{"formula": "elemental ruthenium (Ru)", "sg": "Fm3̄m, #225", "case": "in compression along [110], other stresses relaxed", "xc": "r2SCAN meta-GGA", "energy increase ΔE over the unstrained state at 0.8% compressive strain [meV/atom]": 1.5, "energy increase ΔE over the unstrained state at 2% compressive strain [meV/atom]": 9.3, "energy increase ΔE over the unstrained state at 4% compressive strain [meV/atom]": 38.9, "energy increase ΔE over the unstrained state at 6% compressive strain [meV/atom]": 93.4}
{"formula": "FeAl", "sg": "Pm-3m", "case": "in tension along [110], other stresses relaxed", "xc": "r2SCAN meta-GGA", "remark": "a lower, probably false magnetic state was set aside; run without spin, though a magnetic state lies lower at the highest stress; past the first instability in r2SCAN", "E_strain at tensile strain ε = 22.5% [meV/atom]": 392.4, "E_strain at tensile strain ε = 25% [meV/atom]": 461.5, "E_strain at tensile strain ε = 27.5% [meV/atom]": 531.3, "E_strain at tensile strain ε = 30% [meV/atom]": 600.9, "E_strain at tensile strain ε = 32.5% [meV/atom]": 669.3}
{"formula": "aluminium arsenide (AlAs)", "sg": "F4̄3m, #216", "case": "in shear on (001) along [100], other stresses relaxed", "xc": "r2SCAN meta-GGA", "strain energy at 1.4% shear strain [meV/atom]": 0.8, "strain energy at 3.5% shear strain [meV/atom]": 5.1, "strain energy at 7% shear strain [meV/atom]": 20.4, "strain energy at 10.5% shear strain [meV/atom]": 45.7, "strain energy at 14% shear strain [meV/atom]": 81.0, "strain energy at 17.5% shear strain [meV/atom]": 126.1}
{"formula": "Sb2Te3", "sg": "R-3m", "case": "tetradymite structure, in tension along [2-1-10], other stresses relaxed", "xc": "r2SCAN+rVV10", "remark": "past the first instability in r2SCAN+rVV10", "E_strain at tensile strain ε = 20% [meV/atom]": 142.4, "E_strain at tensile strain ε = 22.5% [meV/atom]": 172.2, "E_strain at tensile strain ε = 24.2% [meV/atom]": 193.3, "E_strain at tensile strain ε = 25% [meV/atom]": 203.5, "E_strain at tensile strain ε = 25.6% [meV/atom]": 211.1, "E_strain at tensile strain ε = 26.2% [meV/atom]": 218.6}
{"formula": "beryllium (Be)", "sg": "P6₃/mmc, #194", "case": "in tension along [10-10], other stresses relaxed", "xc": "r2SCAN meta-GGA", "E_strain at tensile strain ε = 1% [meV/atom]": 0.8, "E_strain at tensile strain ε = 2.5% [meV/atom]": 4.8, "E_strain at tensile strain ε = 5% [meV/atom]": 18.4, "E_strain at tensile strain ε = 7.5% [meV/atom]": 39.7, "E_strain at tensile strain ε = 10% [meV/atom]": 67.5, "E_strain at tensile strain ε = 12.5% [meV/atom]": 100.8}
{"formula": "platinum (Pt)", "sg": "Fm3̄m, #225", "case": "in shear on (110) along [1-10], other stresses relaxed", "xc": "r2SCAN meta-GGA", "remark": "a lower, probably false magnetic state was set aside", "strain energy at 1.4% shear strain [meV/atom]": 0.4, "strain energy at 3.5% shear strain [meV/atom]": 2.4}
{"formula": "stannic sulfide (SnS₂)", "sg": "P3̄m1, #164", "case": "1T polytype, in tension along [0001], other stresses relaxed", "xc": "r2SCAN+rVV10", "E_strain at tensile strain ε = 1% [meV/atom]": 0.2, "E_strain at tensile strain ε = 2.5% [meV/atom]": 1.0, "E_strain at tensile strain ε = 5% [meV/atom]": 3.8, "E_strain at tensile strain ε = 7.5% [meV/atom]": 7.5, "E_strain at tensile strain ε = 8.8% [meV/atom]": 9.6, "E_strain at tensile strain ε = 9.4% [meV/atom]": 10.7}
{"formula": "NbAl3", "sg": "I4/mmm", "case": "D022 structure, in uniaxial strain normal to (001), lateral lattice held", "xc": "r2SCAN meta-GGA", "remark": "past the first instability in r2SCAN", "E_strain at tensile strain ε = 18% [meV/atom]": 331.5, "E_strain at tensile strain ε = 21% [meV/atom]": 423.2, "E_strain at tensile strain ε = 24% [meV/atom]": 517.5, "E_strain at tensile strain ε = 27% [meV/atom]": 612.1, "E_strain at tensile strain ε = 30% [meV/atom]": 705.1}
{"formula": "cobalt monoaluminide (CoAl)", "sg": "Pm3̄m, #221", "case": "in compression along [100], other stresses relaxed", "xc": "r2SCAN meta-GGA", "remark": "run without spin, though a magnetic state lies lower at the highest stress; past the first instability in r2SCAN", "energy increase ΔE over the unstrained state at 8% compressive strain [meV/atom]": 83.9, "energy increase ΔE over the unstrained state at 10% compressive strain [meV/atom]": 138.5, "energy increase ΔE over the unstrained state at 12% compressive strain [meV/atom]": 211.4, "energy increase ΔE over the unstrained state at 14% compressive strain [meV/atom]": 305.3, "energy increase ΔE over the unstrained state at 16% compressive strain [meV/atom]": 423.3, "energy increase ΔE over the unstrained state at 18% compressive strain [meV/atom]": 569.2}
{"formula": "niobium(III) nitride (NbN)", "sg": "Fm3̄m, #225", "case": "in uniaxial strain normal to (110), lateral lattice held", "xc": "r2SCAN meta-GGA", "remark": "in r2SCAN the structure is unstable, or nearly so, even before it's strained", "E_strain at tensile strain ε = 36% [meV/atom]": 867.5, "E_strain at tensile strain ε = 39% [meV/atom]": 967.6, "E_strain at tensile strain ε = 42% [meV/atom]": 1067.5, "E_strain at tensile strain ε = 45% [meV/atom]": 1166.3, "E_strain at tensile strain ε = 48% [meV/atom]": 1263.6}
{"formula": "aluminum monophosphide (AlP)", "sg": "F4̄3m, #216", "case": "in tension along [110], other stresses relaxed", "xc": "r2SCAN meta-GGA", "E_strain at tensile strain ε = 30% [meV/atom]": 445.3}
{"formula": "copper (Cu)", "sg": "Fm3̄m, #225", "case": "in tension along [211], other stresses relaxed", "xc": "r2SCAN meta-GGA", "remark": "past the first instability in r2SCAN", "E_strain at tensile strain ε = 10% [meV/atom]": 46.6, "E_strain at tensile strain ε = 12.5% [meV/atom]": 67.9, "E_strain at tensile strain ε = 15% [meV/atom]": 90.9, "E_strain at tensile strain ε = 17.5% [meV/atom]": 114.7, "E_strain at tensile strain ε = 20% [meV/atom]": 138.5, "E_strain at tensile strain ε = 22.5% [meV/atom]": 161.9}
{"formula": "carborundum (SiC)", "sg": "P6₃mc, #186", "case": "wurtzite structure, in shear on (0001) along [1-100], other stresses relaxed", "xc": "r2SCAN meta-GGA", "strain energy at 21% shear strain [meV/atom]": 220.3, "strain energy at 24.5% shear strain [meV/atom]": 292.4, "strain energy at 28% shear strain [meV/atom]": 371.0, "strain energy at 31.5% shear strain [meV/atom]": 453.8, "strain energy at 33.2% shear strain [meV/atom]": 495.5, "strain energy at 35% shear strain [meV/atom]": 534.8}
{"formula": "vanadium(IV) carbide (VC)", "sg": "Fm3̄m, #225", "case": "in tension along [100], other stresses relaxed", "xc": "r2SCAN meta-GGA", "remark": "past the first instability in r2SCAN", "E_strain at tensile strain ε = 20% [meV/atom]": 320.1, "E_strain at tensile strain ε = 22.5% [meV/atom]": 370.7}
{"formula": "NiSi2", "sg": "Fm-3m", "case": "fluorite-type structure, in tension along [111], other stresses relaxed", "xc": "r2SCAN meta-GGA", "E_strain at tensile strain ε = 1% [meV/atom]": 1.0, "E_strain at tensile strain ε = 2.5% [meV/atom]": 5.9, "E_strain at tensile strain ε = 5% [meV/atom]": 20.9, "E_strain at tensile strain ε = 7.5% [meV/atom]": 42.4, "E_strain at tensile strain ε = 10% [meV/atom]": 69.2, "E_strain at tensile strain ε = 12.5% [meV/atom]": 101.8}
{"formula": "germanium (Ge)", "sg": "P6₃/mmc, #194", "case": "hexagonal-diamond structure, in tension along [10-10], other stresses relaxed", "xc": "r2SCAN meta-GGA", "E_strain at tensile strain ε = 1% [meV/atom]": 1.0, "E_strain at tensile strain ε = 2.5% [meV/atom]": 6.2, "E_strain at tensile strain ε = 5% [meV/atom]": 23.6, "E_strain at tensile strain ε = 7.5% [meV/atom]": 50.6, "E_strain at tensile strain ε = 10% [meV/atom]": 85.7, "E_strain at tensile strain ε = 12.5% [meV/atom]": 126.6}